Calculated properties

Crystal  Symmetry  Method  Result
KYbSiS4  P21  DFT-r2SCAN  EFG tensor eigenvalue Vzz for K 0.90 ×10²¹ V/m²; K quadrupolar asymmetry parameter ηQ 0.55; unsigned quadrupole coupling constant (QCC) of K 1.32 MHz; highest nuclear quadrupole resonance frequency of potassium 0.691 MHz; EFG tensor eigenvalue Vzz for Si -0.90 ×10²¹ V/m²; Si quadrupolar asymmetry parameter ηQ 0.64
rhombohedral Ca8AsP3I4  R-3m, rhombohedral  r2SCAN+rVV10  I 5p PDOS per atom integrated over occupied states 5.7; mean energy of the filled iodine 5p states measured from the valence band edge -3.63 eV
Magnéli phase V4O7  -  r2SCAN+U  effective mass of electrons 3.10 m₀
rhombohedral lithium lead cadmium bromide (Li2PbCdBr6)  R3, rhombohedral  r2SCAN+rVV10  mean energy of the filled bromine 4p states measured from the valence band edge -1.68 eV
orthorhombic Ca5MgCu2 intermetallic  Immm, orthorhombic  DFT-r2SCAN  unsigned quadrupole coupling constant (QCC) of Cu 5.65 MHz; highest nuclear quadrupole resonance frequency of copper 2.95 MHz
monoclinic C6H17BClN  P2_1, monoclinic  r2SCAN + SOC  valence-band spin splitting 1 meV; spin splitting ΔCB 0.00 meV
orthorhombic In3Sn2Bi2 intermetallic  Immm, orthorhombic  r2SCAN+rVV10  real permittivity ε′ at 633 nm -23; imaginary part of the dielectric function at 633 nm 25
orthorhombic magnesium zinc vanadium oxide (MgZnV4O10)  Amm2, orthorhombic  r2SCAN+U  net magnetization 0.00 Bohr magnetons per atom
orthorhombic Al3PdIr2Zr2Hf  Amm2, orthorhombic  DFT-r2SCAN  calculated E_gap with SO coupling 0.00 eV
tetragonal yttrium silver oxide (Y2AgO2)  I4/mmm, tetragonal  DFT-r2SCAN  bulk modulus 83 GPa
tetragonal copper nickel rhodium fluoride (CuNiRhF6)  P4_2nm, tetragonal  r2SCAN+U  net magnetization 0.22 T
monoclinic C2H5LiS  P2_1/c, monoclinic  r2SCAN+rVV10  C–H nearest-neighbor distance 1.09 angstrom; C–S nearest-neighbor distance 1.77 angstrom; Li–C nearest-neighbor distance 2.18 angstrom